Computed values

Ti₇CN₆ (R-3m), uniaxial strain ∥ [1-100]: -3.6%
functional: r²SCAN
volume per atom: 9 Å³/atom

Hf₃Zr₅N₈ (P-6m2), uniaxial strain ∥ [0001]: -1.5%
functional: LDA
near-Fermi-level density of states (DOS, window half-width ≈ 0.4 eV): 0.231 states/eV per atom
strain energy: 4.361 meV per atom
applied uniaxial stress (σ > 0 for tension): -7.987 GPa